Computed values

ωB97M-V/SMD//B3LYP-D4 with 12 explicit outer waters gives the formation of [Zn(C₃H₄N₂)₂(H₂O)₄]²⁺ from [Zn(C₃H₄N₂)(H₂O)₅]²⁺ and C₃H₄N₂ in aqueous solution with release of H₂O (ligand, in any protonation state: imidazole) (remark: this method missed its lab check; the method's mean absolute error on like measurements is 1.8 log units) a base-10 logarithm of the binding constant K at 25 °C of 3.9 and a standard Gibbs energy of reaction (Δ_rG°) at 25 °C of -22.3 kJ/mol.
ωB97M-V/SMD//B3LYP-D4 with no outer waters predicts that the complexation equilibrium [Pb(NH₃)₅]²⁺ + NH₃ ⇄ [Pb(NH₃)₆]²⁺ in water (remark: this method missed its lab check; the method's mean absolute error on like measurements is 8.1 log units) has a base-10 logarithm of the binding constant K at 25 °C of -2.6 and a standard Gibbs energy of reaction (Δ_rG°) at 25 °C of 14.9 kJ/mol.
ωB97M-V/SMD//B3LYP-D4 with no outer waters gives the formation of [Pt(C₃H₄N₂)(H₂O)₃]²⁺ from [Pt(H₂O)₄]²⁺ and C₃H₄N₂ in aqueous solution with release of H₂O (ligand, in any protonation state: pyrazole) (remark: this method missed its lab check; the method's mean absolute error on like measurements is 8.1 log units) a base-10 logarithm of the binding constant K at 25 °C of 12.4 and a standard Gibbs energy of reaction (Δ_rG°) at 25 °C of -71.1 kJ/mol.
r2SCAN-D4/SMD//B3LYP-D4 with 12 explicit outer waters predicts that the formation of [Ca(NO₃)(H₂O)₆]⁺ from [Ca(H₂O)₈]²⁺ and NO₃⁻ with release of 2 H₂O in aqueous solution (ligand, in any protonation state: nitrate) (remark: the same calculation in ωB97M-V/SMD missed its lab check; the method's mean absolute error on like measurements is 1.9 log units) has a base-10 logarithm of the binding constant K at 25 °C of 3.4.
PBE0-D3(BJ)/SMD//B3LYP-D4 with 12 explicit outer waters predicts that the aqueous equilibrium [Pd(H2O)4]²⁺ + Cl⁻ ⇌ [PdCl(H2O)3]⁺ + H2O (remark: the same calculation in ωB97M-V/SMD missed its lab check; the method's mean absolute error on like measurements is 2.2 log units; a structure keeps a stray imaginary mode) has a base-10 logarithm of the binding constant K at 25 °C of 5.1.
ωB97M-V/SMD//B3LYP-D4 with 12 explicit outer waters predicts that the aqueous equilibrium [Ca(H2O)8]²⁺ + C6H4O2²⁻ ⇌ [Ca(C6H4O2)(H2O)6] + 2 H2O (ligand, in any protonation state: catecholate) (remark: this method missed its lab check; the method's mean absolute error on like measurements is 1.8 log units) has a base-10 logarithm of the binding constant K at 25 °C of 6.8 and a standard Gibbs energy of reaction (Δ_rG°) at 25 °C of -38.9 kJ/mol.
r2SCAN-D4/SMD//B3LYP-D4 with 12 explicit outer waters predicts that the aqueous equilibrium [Sc(H2O)7]³⁺ + C2H6O7P2²⁻ ⇌ [Sc(C2H6O7P2)(H2O)5]⁺ + 2 H2O (ligand, in any protonation state: 1-hydroxyethane-1,1-diphosphonate) (remark: the same calculation in ωB97M-V/SMD missed its lab check; the method's mean absolute error on like measurements is 1.9 log units) has a base-10 logarithm of the binding constant K at 25 °C of 9.3.
ωB97M-V/SMD//B3LYP-D4 with 12 explicit outer waters predicts that the aqueous equilibrium [Zn(H2O)6]²⁺ + C2H3O2⁻ ⇌ [Zn(C2H3O2)(H2O)5]⁺ + H2O (ligand, in any protonation state: acetate) (remark: this method missed its lab check; the method's mean absolute error on like measurements is 1.8 log units) has a base-10 logarithm of the binding constant K at 25 °C of 2.7 and a standard Gibbs energy of reaction (Δ_rG°) at 25 °C of -15.6 kJ/mol.
PBE0-D3(BJ)/SMD//B3LYP-D4 with 12 explicit outer waters gives the aqueous complex-formation reaction Cu(H₂O)₄⁺ + C₃H₃N₂⁻ = Cu(C₃H₄N₂)(OH)⁰ + 3 H₂O (ligand, in any protonation state: pyrazole) (remark: the same calculation in ωB97M-V/SMD missed its lab check; the method's mean absolute error on like measurements is 2.2 log units) a base-10 logarithm of the binding constant K at 25 °C of 11.6.
ωB97M-V/SMD//B3LYP-D4 with no outer waters predicts that the complex formation step C₂H₃N₃ + [Ru(H₂O)₆]³⁺ ⇌ [Ru(C₂H₃N₃)(H₂O)₅]³⁺ + H₂O in aqueous medium (ligand, in any protonation state: 1,2,4-triazole) (remark: this method missed its lab check; the method's mean absolute error on like measurements is 8.1 log units) has a base-10 logarithm of the binding constant K at 25 °C of 8.9 and a standard Gibbs energy of reaction (Δ_rG°) at 25 °C of -50.7 kJ/mol.
PBE0-D3(BJ)/SMD//B3LYP-D4 with 12 explicit outer waters gives the substitution of F⁻ for H₂O in [CoF₂(H₂O)₄]⁺ to form [CoF₃(H₂O)₃] in aqueous solution (remark: the same calculation in ωB97M-V/SMD missed its lab check; the method's mean absolute error on like measurements is 2.2 log units) a base-10 logarithm of the binding constant K at 25 °C of 1.6.
ωB97M-V/SMD//B3LYP-D4 with 12 explicit outer waters gives the formation of [Cr(C₃H₂O₄)(H₂O)₄]⁺ from [Cr(H₂O)₆]³⁺ and C₃H₂O₄²⁻ in aqueous solution with release of 2 H₂O (ligand, in any protonation state: malonate) (remark: this method missed its lab check; the method's mean absolute error on like measurements is 1.8 log units) a base-10 logarithm of the binding constant K at 25 °C of 13.6 and a standard Gibbs energy of reaction (Δ_rG°) at 25 °C of -77.6 kJ/mol.
LC-ωPBE-D3(BJ)/SMD//B3LYP-D4 with no outer waters predicts that the aqueous equilibrium [Sn(H2O)6]⁴⁺ + F⁻ ⇌ [SnF(H2O)5]³⁺ + H2O (remark: the same calculation in ωB97M-V/SMD missed its lab check; the method's mean absolute error on like measurements is 8.8 log units) has a base-10 logarithm of the binding constant K at 25 °C of 31.4.
r2SCAN-D4/SMD//B3LYP-D4 with 12 explicit outer waters predicts that the substitution of H₂O in [AuBr(H₂O)₃]²⁺ by Br⁻ to give [AuBr₂(H₂O)₂]⁺ in water (remark: the same calculation in ωB97M-V/SMD missed its lab check; the method's mean absolute error on like measurements is 1.9 log units) has a base-10 logarithm of the binding constant K at 25 °C of 6.6.
PBE0-D3(BJ)/SMD//B3LYP-D4 with no outer waters predicts that the aqueous equilibrium [Ce(H2O)9]⁴⁺ + C3H2O4²⁻ ⇌ [Ce(C3H3O4)(OH)(H2O)6]²⁺ + 2 H2O (ligand, in any protonation state: malonate) (remark: the same calculation in ωB97M-V/SMD missed its lab check; the method's mean absolute error on like measurements is 8.8 log units) has a base-10 logarithm of the binding constant K at 25 °C of 30.2.
r2SCAN-D4/SMD//B3LYP-D4 with no outer waters predicts that the complex formation step NH₃ + [Cr(NH₃)₃(H₂O)₃]³⁺ ⇌ [Cr(NH₃)₄(H₂O)₂]³⁺ + H₂O in aqueous medium (remark: the same calculation in ωB97M-V/SMD missed its lab check; the method's mean absolute error on like measurements is 8.8 log units) has a base-10 logarithm of the binding constant K at 25 °C of 6.5.